Simulation summary

Crystal	Space group	Theory	Result
Na₂MgF₄	I4/mmm	r2SCAN+rVV10	crystal density 2.84 g/cm3; ΔE vs. competing phases 65 meV/atom; cohesive energy 4.41 eV per atom
ScTi₂CN₂	Immm	r2SCAN	crystal density 4.87 g/cm3; ΔE vs. competing phases 73 meV/atom; cohesive energy 6.76 eV per atom; total density of states (TDOS) at E_F 0.24 per eV per atom